Calculated properties

At the r2SCAN level, GaZn₂RhSr (space group P4/mmm) shows an imaginary part of the dielectric constant due to interband transitions at 3 eV of 15 and an imaginary part of the dielectric constant due to interband transitions at 5 eV of 7.6.